Simulation summary

Within SevenNet-0 (machine-learned potential), InGa2AlAs4 [No. 121] is found to have a volume of 25.1 Å^3/atom.
AgCu2Al [No. 187] was studied in EAM (force field), where its Voigt–Reuss–Hill shear modulus equals 27.89 GPa, its Young's modulus E in the Hill approximation equals 76.84 GPa, its C11 equals 157.2 GPa, its C12 equals 101.8 GPa, its C13 equals 73.64 GPa and its C33 equals 137.9 GPa.
Within r²SCAN, V4C [No. 141] is found to have a ΔE_f of -0.27 eV atom⁻¹.
Within MACE-MPA-0 (machine-learned potential), CsKS [No. 166] is found to have a C44 of 11.14 GPa, a Poisson's ratio ν_H in the Hill approximation of 0.265, a polycrystalline longitudinal sound velocity of 3.094 km s⁻¹, a polycrystalline transverse sound velocity of 1.749 km s⁻¹ and a Debye temperature Θ_D from the average sound velocity of 168.1 K.
Cs2HgGeSe4 [No. 82] was studied in r²SCAN, where its direction-averaged hole mass m_h (harmonic mean) equals 1.036 m0 and its maximum phonon frequency at Γ (simulation cell) equals 261.3 cm-1.
Within GGA-PBEsol, Ag2HgSnS3Se [No. 8] (+2% [010] uniaxial strain) is found to have a lowest zone-centre optic mode frequency (negative when imaginary) of 22.45 cm-1.
ZrTi2Pd [No. 123] was studied in r²SCAN, where its cell length a equals 3.172 Å, its lattice constant c equals 7.037 Å, its mass density equals 6.881 g/cm³ and its avg. NN distance r_NN equals 2.795 Å.
BaMg2SeS2 [Immm] (-3% uniaxial strain along [001]) was studied in r²SCAN, where its volume equals 23.8 Å^3/atom.
Within HSE, ScZr2Si [I-4m2] (on the lattice of ScZr2Al) is found to have a D(E) averaged from about 0.2 eV below to about 0.2 eV above E_F of 0.887 states/eV per atom and a mean Fermi velocity ⟨v_F⟩ of 2.822 10⁵ m/s.
Within r²SCAN+D3(BJ), HfZrSnTe6 [No. 149] is found to have a volume of 31.7 Å^3/atom.
NiGaSn [No. 216] was studied in M06-SX, where its D(E) averaged from about 0.2 eV below to about 0.2 eV above E_F equals 0.231 states/eV per atom and its mean Fermi velocity ⟨v_F⟩ equals 14.09 10⁵ m/s.
Al2PAs [No. 31] was studied in PET-OMAD-S (machine-learned potential), where its volume equals 21.6 Å^3/atom.
Within rMGGAC, CaPbSe2 [No. 166] is found to have a theoretical lowest direct band-gap energy E_dir of 2.198 eV.
Mn4AlC [I422] was studied in SevenNet-l3i5 (machine-learned potential), where its lowest zone-centre optic mode frequency (negative when imaginary) equals -137.7 cm-1.
Within GGA-PBEsol, Rh2CuGa [No. 225] is found to have an e-ph coupling constant of 0.233 and an electron mean free path λ (300 K) of 11.54 nm.
Within PET-OMat-S (machine-learned potential), LaYO3 [No. 156] (-1.5% equibiaxial strain in (0001)) is found to have an energy relative to the unstrained structure of 5.363 meV per atom and a ⟨σ_∥⟩ (tension positive) of -3.832 GPa.